First-principles data

Fe3InO6 [C2/m, #12] by PBE+U -> net magnetization 0.00 μB per atom